Calculated properties

## Ag1 S2 Y1 [P3̄m1, no. 164], constrained to the YAgSe₂ lattice
PBEsol results
remark: without LO-TO splitting
maximum zone-center phonon frequency (no LO-TO splitting): 241 cm⁻¹